- Ag2CuTaTe4 (P-42m), at 300 K: r2SCAN+rVV10 lattice thermal conductivity within one 100 nm grain (a) 1.2 W/(m K), lattice thermal conductivity within one 100 nm grain (b) 1.2 W/(m K), lattice thermal conductivity within one 100 nm grain (c) 1.6 W/(m K)
- LaYO2(O2) (Cm), free carriers (electrons): HSE06 with spin–orbit coupling highest power factor over relaxation time (300 K) 22 ×10¹⁰ W/(m K² s), highest power factor over relaxation time (600 K) 52 ×10¹⁰ W/(m K² s), highest power factor over relaxation time (900 K) 65 ×10¹⁰ W/(m K² s)
- CuAlTeS (Cc): r2SCAN meta-GGA mean on site force constant (Cu) 60 N/m, mean on site force constant (Al) 160 N/m, mean on site force constant (Te) 143 N/m, mean on site force constant (S) 153 N/m
- Ba2CoGe2O7 (P-42_1m): r2SCAN+U rms displacement along one axis at 298 K (Ba) 0.094 Å, rms displacement along one axis at 298 K (Co) 0.087 Å, rms displacement along one axis at 298 K (Ge) 0.078 Å, rms displacement along one axis at 298 K (O) 0.106 Å
- BaSrMgAs2 (Cmc21), electrons: r2SCAN with spin–orbit coupling Seebeck coefficient at 900 K (doping 1e+18 per cm³) -553 μV/K, Seebeck coefficient at 900 K (doping 1e+19 per cm³) -358 μV/K, Seebeck coefficient at 900 K (doping 1e+20 per cm³) -179 μV/K, Seebeck coefficient at 900 K (doping 1e+21 per cm³) -89 μV/K
- MnInF3 (Ama2): r2SCAN+U (remark: has imaginary modes) most imaginary phonon frequency -28 cm-1, highest phonon frequency 484 cm-1, highest longitudinal phonon frequency at gamma 475 cm-1
- Mn3(PO4)2 (P21/c), at 300 K: r2SCAN+U lattice thermal conductivity 1.7 W/(m K), isotopically pure lattice thermal conductivity 1.7 W/(m K), lattice thermal conductivity in 100 nm grains 1.6 W/(m K), lattice thermal diffusivity 0.72 mm²/s, isochoric heat capacity 2.36 MJ/(m³ K), heat capacity weighted anharmonic linewidth percent of frequency 4.0
- KNaReH9 (Pnma): r2SCAN meta-GGA strongest Raman line 2095 cm-1, strongest Raman line percent of area 35, strongest Raman line efficiency 380 ×10⁻⁹ per cm per sr, total Raman efficiency 1100 ×10⁻⁹ per cm per sr, mean electronic permittivity 2.87